At the HSE06 ΔSCF on r2SCAN geometries level, the Ga(Zn)-V(Zn) associate in GaInO4Zn (P2/m) (Ga and Zn ordered in rows, charge -1, atom: O with 3 In at 2.09 to 2.10 Å, 2.0 Å from the defect) (remark: such values missed their lab check) shows an oxygen 1s core-electron binding energy minus its value at the same site in the defect-free lattice of -1.17 eV and an O 1s XPS chemical shift vs. the mean of all oxygen sites in the defect-free crystal of -1.41 eV.